DFT results

With r²SCAN with HSE06 band edges, we obtain for Ba(i) in tetragonal BaAu2O4 (I41/a) (remark: further charges may be stable) a zero-phonon transition energy for electron capture by the q = +1 defect of 1.86 eV, a Franck–Condon relaxation energy on electron trapping by the +1 charge state of 0.35 eV, a mean phonon energy ħω for electron capture at q = +1 of 39 meV, an E_em (radiative e⁻ capture, initial charge +1) of 1.51 eV and an emission bandwidth at 300 K for electron capture by a center of charge +1 of 0.34 eV.
Calculations on MnCu2Zn (Pmn21) with r²SCAN + spin-orbit coupling yield an orbital moment per Mn atom (M ∥ c) of 0.009 μ_B and a Mn orbital magnetic moment (spin quantization axis along a) of 0.008 μ_B.
With r2SCAN meta-GGA, we obtain for Y2ZrS5 (Pnma) a m* (hole polaron) of 0.78 m₀.
With r²SCAN + spin-orbit coupling, we obtain for triclinic FeNi3Pt (P-1) a local orbital moment on Fe with [1 0.18 −0.33] as the spin quantisation axis of 0.062 μ_B, a local orbital moment on Pt with [1 0.18 −0.33] as the spin quantisation axis of 0.099 μ_B, a local orbital moment on Fe with [−0.14 1 0.29] as the spin quantisation axis of 0.058 μ_B and a local orbital moment on Pt with [−0.14 1 0.29] as the spin quantisation axis of 0.100 μ_B.
With r²SCAN with HSE06 band edges, we obtain for Nb(Mg) in orthorhombic LaMg2NbN4 (Pmn21) (at the chemical potential limit most favorable to the defect) a defect formation energy at the valence band maximum (q = +3) of -4.68 eV, a defect formation energy at the valence band maximum (q = +2) of -2.32 eV, a defect formation energy at the valence band maximum (q = +1) of 0.21 eV, a defect formation energy at the valence band maximum (q = 0) of 3.18 eV, a defect formation energy at the valence band maximum (q = -1) of 6.45 eV and a defect formation energy at the valence band maximum (q = -2) of 9.99 eV.
With r2SCAN meta-GGA, we obtain for hexagonal BaCuO2 (P63/mmc) a calculated E_gap of 0.08 eV.
With r2SCAN meta-GGA, we obtain for orthorhombic ErPtZn (Pnma) an EFG V_zz (Pt) of 25.8 ×10²¹ V/m² and an electric field gradient asymmetry η at the platinum nucleus of 0.79.
With HSE06 + spin-orbit coupling, we obtain for the interface of Si1−xGex (x = 0.21875) with Si0.59375Ge0.3125Sn0.09375, strained to Ge (001) (remark: the electron barrier from the first layer into the second missed its lab check) a CBO (second layer relative to the first layer) of 0.349 eV.
Calculations on monoclinic Rb5Ce2F12 (C2/m) with r²SCAN+U yield a n(Ce 4f) per atom summed over filled states of 0.9.
With HSE06 + spin-orbit coupling, we obtain for conduction electrons in monoclinic Nb2PdS6 (C2/m) a Seebeck coefficient at 600 K and a carrier concentration of 1e+18 cm⁻³ of -5 uV/K.
Calculations on K2Cr2UTe6 (C2/m) with r²SCAN+rVV10 shifted to the HSE06 gap yield a refractive index in the long-wavelength limit of 2.76, an optical dielectric constant of 7.66, an optical constant n at 589 nm of 3.15, an optical anisotropy Δn in the long-wavelength limit of 0.489, a birefringence at 589 nm of 0.762 and a photon energy at which the direct absorption coefficient reaches 1 μm⁻¹ of 1.37 eV.
Calculations on orthorhombic FeCoAlSi (Pmmm) with r²SCAN + spin-orbit coupling yield a magnetocrystalline anisotropy coefficient of 0.016 MJ/m³ and an E_MCA of 0.0044 meV per magnetic atom.
Calculations on orthorhombic NiCu3 (Cmmm) with r2SCAN meta-GGA yield a magnetic ordering temperature in the mean-field approximation of 145 K and a Weiss temperature θ_W of 144 K.
Calculations on cubic ScTiFeCo (F-43m) with r²SCAN + spin-orbit coupling yield a magnetocrystalline anisotropy coefficient of -0.30 MJ/m³ and an E_MCA of -0.052 meV per magnetic atom.
Calculations on orthorhombic EuAuIn (Pnma) with r2SCAN meta-GGA yield an EFG V_zz (Au) of 22.7 ×10²¹ V/m² and an electric field gradient asymmetry η at the gold nucleus of 0.21.
Calculations on rhombohedral RhPt2Cu (R-3m) with r2SCAN meta-GGA yield an EFG V_zz (Pt) of -1.44 ×10²¹ V/m² and an electric field gradient asymmetry η at the platinum nucleus of 0.00.
Calculations on rhombohedral Mg2MnIrO6 (R3) with r²SCAN+U yield an Ir quadrupolar coupling constant C_Q (absolute value) of 210 MHz and a highest nuclear quadrupole resonance frequency of iridium of 105 MHz.
With r²SCAN+rVV10, we obtain for monoclinic K2PaSnS4 (P2/m) a heat of formation of -1.46 eV/atom.
Calculations on InSe on GeBi2Te4 with r²SCAN+rVV10 yield an interface dipole of 0.028 eV.
Calculations on tetragonal BaAl2Te4 (P4/nbm) with HSE06 + spin-orbit coupling yield an intrinsic a-axis thermopower at 900 K of -634 uV/K and a Seebeck tensor component S_cc at 900 K without doping of -487 uV/K.
With r²SCAN+rVV10 with HSE06 band edges, we obtain for a BiTeI/HfNCl heterobilayer a CBO (top layer relative to the bottom layer) of -1.221 eV.
With HSE06 + spin-orbit coupling, we obtain for electrons in CaAuP (P63/mmc) a Seebeck coefficient at 300 K and a carrier concentration of 1e+18 cm⁻³ of -92 uV/K, a Seebeck coefficient at 300 K and a carrier concentration of 1e+19 cm⁻³ of -108 uV/K, a Seebeck coefficient at 300 K and a carrier concentration of 1e+20 cm⁻³ of -89 uV/K and a Seebeck coefficient at 300 K and a carrier concentration of 1e+21 cm⁻³ of -54 uV/K.
Calculations on orthorhombic LaV3O9 (C2221) with r2SCAN meta-GGA yield an rms atomic displacement of lanthanum per Cartesian direction at 0 K of 0.036 Å, an rms atomic displacement of vanadium per Cartesian direction at 0 K of 0.045 Å and an rms atomic displacement of oxygen per Cartesian direction at 0 K of 0.073 Å.
With r²SCAN + spin-orbit coupling, we obtain for monoclinic Na2LiRhO4 (P2/m) a local orbital moment on Rh with [1 0 0.93] as the spin quantisation axis of 0.027 μ_B.